{"compound": "rhombohedral RbCuF6", "space_group": "R-3, #148", "system": "in the unit cell of CsCuF6", "method": "HSE06", "remark": "doubtful: two programs disagree under PBEsol", "average nearest-neighbor distance at the 12-coordinate Rb site [Å]": 3.228}